compound & symmetry & method & result \\
\hline
MoWSi4 & P4/mmm, no. 123 & DFT (r2SCAN) & plasma frequency 2.47 eV; rms Fermi velocity 6.83 ×10⁵ m/s; resistivity times mean free path 55.8 ×10⁻¹⁶ Ω m²; lowest plasma frequency 2.33 eV; highest plasma frequency 2.72 eV; resistivity times mean free path along best axis 49.0 ×10⁻¹⁶ Ω m² \\
Mg6LaBa & Amm2, no. 38 & DFT (r2SCAN) & nearest neighbours (Mg–Mg) 3.10 Å; nearest neighbours (La–Mg) 3.43 Å; nearest neighbours (Ba–Mg) 3.54 Å \\
MgZn2Ga5 & Immm & DFT (r2SCAN) & colour CIELAB (L*) 93; colour CIELAB (a*) 0.00; colour CIELAB (b*) 1; colour CIELAB (C*) 1 \\
CrSr2SbO6 & I4/m, no. 87 & r2SCAN+U shifted to the HSE06 gap & onset of direct absorption at 1 per μm 3.79 eV; theoretical onset above band gap 0.30 eV; onset of direct absorption at 10 per μm 5.46 eV; direct absorption at 589 nm 0.00 per μm; efficiency of an ideal solar cell 0.5 μm thick by direct absorption 0.5 % \\